4H-silicon carbide, point defect P_i by HSE → d_min(P–C), q = +3 1.80 Å, d_min(P–C), q = +1 1.78 Å, d_min(P–C), q = -1 1.75 Å
gaseous tris(dimethylamino)arsine (As(NMe2)3), C atom (bonded to 3 H and N; one of 6 alike), isolated molecule by PBEsol ΔSCF on r²SCAN+rVV10 geometries (remark: its lab check passed, but lacked some of these elements) → EB(C 1s) (E_vac = 0, calibrated to one experimental line) 290.88 eV, ΔBE(C 1s) vs. gas-phase CH4 (reference C bonded to 4 H) 0.04 eV
Pca21-phase ZrO2 with calcium on 3.12% of its cation sites, 1.56% of its O sites vacant to compensate and a further 1.56% vacant without compensation, zero stress, one Zr31CaO62 SQS supercell, coherent switching path through the t-phase by r²SCAN (remark: not checked against measurements) → ferroelectric switching energy barrier 36.8 meV per formula unit, reaction energy of polarization switching, E_final − E_initial, without dopant rearrangement 21.0 meV per formula unit, c-axis spontaneous polarization, half the polarization change on switching 46.7 μC/cm2
antipolar Pbca HfO2 co-doped with 12.5% Al and 6.25% Ge on the cation sublattice and charge-compensated by 3.12% vacancies on the O sublattice, 0 GPa, Hf26Al4Ge2O62 quasirandom supercell, single configuration by LDA (remark: not checked against measurements) → minimum pseudocubic lattice parameter 4.945 Å, intermediate axis length of the pseudocubic unit cell 4.982 Å, pseudocubic long-axis length 5.086 Å
Ta(HF)NF4 adsorbed on the N termination of epsilon-TaN(10-11) by rev-vdW-DF2 (remark: some starts fell apart, so it may be short-lived) → net QTAIM charge on the adsorbate -1.30 e, adsorption-induced work function change at a coverage of one adsorbate per 1.12 nm² 0.25 eV, ω_max of the adsorbate (harmonic) 3762 cm^-1
NF3 on the fluorinated (001) surface of monoclinic HfO2 carrying 7.6 bridging F atoms per nm², coverage 0.95 × 10¹⁴ cm⁻², molecular state by HSE06-D3//r²SCAN+rVV10 (remark: not checked against measurements; one of several forms of this termination; the surface is metastable, as it has a lower form; at best metastable, as a reacted form is lower in r2SCAN+rVV10) → ΔE_ads (negative means binding) -0.38 eV
[TiF(OH)(H2O)4]²⁺ + HF ⇌ [TiF2(H2O)4]²⁺ + H2O in water by LC-ωPBE-D3(BJ)/SMD//B3LYP-D4 with no outer waters (remark: not checked against measurements, and ωB97M-V/SMD's mean absolute error on binding constants is 8.1 log units) → log K at 25 °C 2.2
the reaction H2O* + O* → 2 OH* on Mo(110) precovered with 10.7 O per nm², 1.12 nm² cell by harmonic transition-state theory on RPBE//rev-vdW-DF2 (remark: the layer rearranges into a lower form than its reference; the layer has a lower arrangement that the search missed) → log10 of the forward rate constant in s⁻¹ at 200 °C, per site at unit coverages 8.2, log10 of the forward rate constant in s⁻¹ at 300 °C, per site at unit coverages 8.9, log10 of the forward rate constant in s⁻¹ at 400 °C, per site at unit coverages 9.4
a-InGaZnO (In:Ga:Zn = 2:1:2), O atom (bonded to 2 In, 1 Ga and 1 Zn; 2.87 Å from the defect) at interstitial H (charge +1; as a hydroxyl; nearest metals Ga at 2.3 Å, Zn at 2.5 Å, In at 2.5 Å, Ga at 2.6 Å and Zn at 2.9 Å) by r²SCAN (remark: not checked against measurements; a learned potential made the glass; without the cell's charged background, about 0.2 eV higher per unit of positive charge; with the core hole its sign may differ) → initial-state O 1s core-level binding energy shift relative to the O average in the defect-free film 0.48 eV, initial-state ΔBE(O 1s) vs. the same atom without the defect 0.08 eV
bare Mo(110) versus amorphous Si3N4 with 4.3 NH2 and 4.3 NH per nm², initial uptake of MoO2Cl2 after the inhibitor pivalic acid (100 Pa; a layer with a one-molecule gap in each cell wherever it stays), precursor at 10 Pa by transition-state theory on optB88-vdW//r²SCAN+rVV10 (no better than guessing on published processes) (remark: r2SCAN+rVV10 missed its lab check on sticking probabilities; first steps on ideal surfaces, not a film's selectivity; one patch of a glass that a learned potential made; the slab has a lower form; this approach missed its lab check on selectivity) → log10 of the uptake selectivity for Mo(110) over Si3N4 (ratio of rates) at 250 °C 9.0
substitutional magnesium on an ruthenium site in a-Ru50Ta50, mean value over the sites sampled by r²SCAN (remark: a learned potential made the glass) → net atomic charge of Mg from Bader analysis 1.55 e, VB(Mg) 4.9 Å³, Mg magnetic moment 0.0 μ_B, separation of the magnesium atom from its closest neighbor 2.57 Å
methylated amorphous SiO2 (a model of SiOCH), with 2.8 Si-CH3 and 1.4 OH per nm², reaction MeSO3H → O3SMe* + H* (by O-H scission, opening one of the surface's Si-O bonds; MeSO3H = methanesulfonic acid), 1.45 nm² cell, gas at 10 Pa by transition-state theory on rev-vdW-DF2//r²SCAN+rVV10 (remark: this method missed its lab check on sticking probabilities; one patch of a glass that a learned potential made; the slab may have a lower form; with estimated vibrations) → log10 of the forward rate constant from the adsorbed state (s⁻¹) at 250 °C -2.1
one Ge-for-Al substitution 1.1 Å deep in Al3Ta(110) with Al termination by r²SCAN+rVV10 on rescaled rev-vdW-DF2 geometries (remark: the same calculation in rev-vdW-DF2 missed its lab check on pure metals) → E_f(Ge_Al) with respect to solid Ge and Al 0.27 eV, E_seg (vs. equivalent site 4.0 Å deep, negative when this site is preferred) -0.18 eV
an adlayer of atomic C on W(110), 1.14 nm² cell by rev-vdW-DF2 (remark: lies above a mixture of thinner and denser layers in rev-vdW-DF2) → work function Φ at 5.3 nm⁻² 5.23 eV, mean Bader partial charge summed over each adsorbate, at 5.3 adsorbates per square nanometer -1.30 e
c-CeO2(110) (fluorite, Fm-3m, free-standing slab, 8 cation layers), no adsorbates by one-shot HSE06 on r²SCAN+rVV10 orbitals and geometries (remark: not checked against measurements) → γ_surf (mean of both faces) 1.16 J m⁻², energy relative to the bulk cubic (fluorite, Fm-3m) phase 377.7 meV per cation
β-gallium oxide, point defect O_i, charge 0, on the O site with 3 Ga at 1.84 to 1.94 Å, atom: O with 3 Ga at 1.84 to 1.92 Å, 2.5 Å from the defect by r²SCAN ΔSCF (remark: such values missed their lab check) → O 1s core-level shift relative to the same site in the perfect crystal -0.26 eV, O 1s XPS chemical shift vs. the mean of all oxygen sites in the defect-free crystal -0.48 eV, initial-state contribution to the O 1s core-level shift relative to the same site in the perfect crystal -0.30 eV, final-state term of the O 1s CLS (referenced to the equivalent site in the defect-free bulk) 0.04 eV
SiCl2 adsorbed on Si-terminated NiSi2(111) by detailed balance with unit sticking on optB88-vdW//rev-vdW-DF2 (remark: the same calculation in rev-vdW-DF2 missed its lab check on binding energies) → log10(kd/s⁻¹) for desorption at 200 °C -1.2, log10(kd/s⁻¹) for desorption at 300 °C 1.9, log10(kd/s⁻¹) for desorption at 400 °C 4.1
gas-phase dissociation SiCl(NMe2)2 → Si(NMe2)2 + Cl by r²SCAN-D4//ωB97X-D3(BJ) (remark: not checked against measurements) → energy required to break the bond at T = 0 K 3.17 eV
the aqueous cleavage of the Si-Cl bond of Si(OSiH3)(OH)2-Cl (a cluster model of SiO2 with leftover Cl) by water, 3 further explicit waters, in pure water, direct path with no adduct by LC-ωPBE-D3(BJ)/SMD//B3LYP-D4 (remark: this method missed its lab check) → overall free-energy barrier ΔG‡ (25 °C, largest climb from the reactants or any earlier minimum) 44.2 kJ/mol, log10 of the Eyring rate constant per bond (s⁻¹) in pure water at 25 °C 5.1
bare Cu(111) versus amorphous Al2O3 with 7.2 OH per nm², initial uptake of trimethylaluminium with no inhibitor, precursor at 10 Pa by transition-state theory on r²SCAN+rVV10 (no better than guessing on published processes) (remark: this method missed its lab check on sticking probabilities; first steps on ideal surfaces, not a film's selectivity; one patch of a glass that a learned potential made; the limits are for a further step that takes 1 s or no time; the slab has a lower form; this approach missed its lab check on selectivity; uptake on Cu(111) may be too high) → lower bound on the orders of magnitude by which uptake is faster on Cu(111) than on Al2O3 at 150 °C -2.6, lower bound on the orders of magnitude by which uptake is faster on Cu(111) than on Al2O3 at 250 °C -3.0, lower bound on the orders of magnitude by which uptake is faster on Cu(111) than on Al2O3 at 350 °C -3.2, orders of magnitude by which uptake on Cu(111) is faster than on Al2O3 at 150 °C, upper limit 0.0, orders of magnitude by which uptake on Cu(111) is faster than on Al2O3 at 250 °C, upper limit 0.0, orders of magnitude by which uptake on Cu(111) is faster than on Al2O3 at 350 °C, upper limit 0.0
GeSi3 (P-4m2), Na on Ge's site, an ordered alloy by r²SCAN (remark: the spin is unsure) → number of unpaired electrons (q = +1) 2, number of unpaired electrons (q = 0) 1, m_loc(Na), q = +1, PAW-sphere projection 0.02 μ_B, m_loc(Na), q = 0, PAW-sphere projection 0.01 μ_B
a-InGaZnO (In:Ga:Zn = 1:1:4), O atom (neighbours Ga at 1.90 Å (which has 4 O), Zn at 2.02 Å (5 O), Zn at 2.07 Å (4 O), Zn at 2.10 Å (5 O); 3.96 Å from the defect) at an O vacancy (charge 0; the missing O was bonded to 1 In, 1 Ga and 1 Zn; nearest metals Ga at 1.4 Å, Zn at 1.5 Å, In at 2.8 Å, Ga at 3.3 Å and Zn at 3.5 Å), smeared by 1 eV, energy axis anchored to the peak position measured for ZnO by r²SCAN with a full core hole (remark: not checked against measurements; a learned potential made the glass) → O K-edge absorption cross section at the 1st of 3 peaks 1.13 Mb, O K-edge XANES peak height (absolute cross section, 2nd of 3 peaks) 0.81 Mb, O K-edge XANES peak cross-section (peak 3 of 3) 0.52 Mb
amorphous InGaZnO4 of low density (5.24 g/cm³), In atom (bonded to 5 O; 3.00 Å from the defect) at interstitial H (charge -1; as H on metal; nearest metals Ga at 1.5 Å, Zn at 2.7 Å, Ga at 2.8 Å, Ga at 3.0 Å and In at 3.0 Å) by LAK on r²SCAN geometries (remark: such values missed their lab check, which had only other elements; a learned potential made the glass; usually not the lowest form at this charge) → quadrupole coupling constant C_Q of ¹¹⁵In 366 MHz
reaction MoO2Br2* + Si* → MoO2Br* + SiBr* on Si-terminated tetragonal MoSi2(112) precovered with 12.1 O per nm², cell cross-section 1.24 nm^2 by RPBE//rev-vdW-DF2 (remark: this method puts whole depositions too far uphill; the surface itself rearranges; the layer rearranges into a higher form than its reference, and a lower one may exist; it may split as it lands; the layer has a lower arrangement that the search missed; may include a further rebuilding of the surface) → reaction energy E_rxn, non-interacting separate adsorbates 0.73 eV
cubic Sc2O3 (Ia-3), B on O's site by HSE (remark: this charge state isn't settled) → d_min(B–O), q = +5 1.47 Å, B dopant offset from the lattice site at q = +5 2.52 Å, d_min(B–O), q = +4 1.48 Å, B dopant offset from the lattice site at q = +4 2.61 Å, d_min(B–O), q = +3 1.40 Å, B dopant offset from the lattice site at q = +3 2.06 Å
gaseous Si(GeH3)F3, name: trifluoro(germyl)silane by ωB97M-V//ωB97X-D3(BJ) → vertical ionization energy 11.60 eV
the gas-phase dissociative ionization e⁻ + IrOBr → IrBr⁺ + O + 2 e⁻ by r²SCAN-D4//ωB97X-D3(BJ) (remark: not checked against measurements) → thermochemical onset at 0 K 14.25 eV
Ti2N (P42/mnm), dissolved Si, rich limits set by the pure elements or spontaneous vacancies, ignoring other compounds by optB86b-vdW on r²SCAN geometries (remark: not checked against measurements; a lower, disordered structure isn't counted; this route is in doubt) → equilibrium Ea for interstitial diffusion from the ground-state site, Ti-rich 1.86 eV, equilibrium Ea for interstitial diffusion from the ground-state site, N-rich 2.16 eV
the reaction PF3* → PF2* + F* on Rh(111) by RPBE//rev-vdW-DF2 (remark: not checked against measurements) → reaction energy E_rxn, non-interacting separate adsorbates 0.61 eV
electron-attachment-induced cleavage of vapor-phase MgH2 into neutral MgH and the atomic hydrogen anion by ωB97M-V//ωB97X-D3(BJ) (remark: not checked against measurements) → thermochemical onset at 0 K 2.30 eV
the aqueous oxidation of the Si-H bond of Si(GeH3)2(OH)-H (a cluster model of SiGe) by peracetic acid, 3 further explicit waters, etchant at 1 mol/L, multistep oxidation by r²SCAN-D4/SMD//B3LYP-D4 (remark: this method missed its lab check; the change with temperature is unreliable) → log10(k_Eyring/s⁻¹) per bond at 80 °C with 1 mol/L etchant 2.7
unsupported 8-cation-layer Hf0.5Zr0.5O2 (110) slab cleaved from the monoclinic P21/c phase, alternately stacked Hf and Zr planes, NH replacing O at a coverage of 1 per 38 Å² cell on each face by r²SCAN+rVV10 (remark: not checked against measurements; sensitive to the arrangement of H) → mean cation q_Bader (cation layer 7 from the higher-E_vac face) 2.62 e, mean cation q_Bader (cation layer 8 from the higher-E_vac face) 2.56 e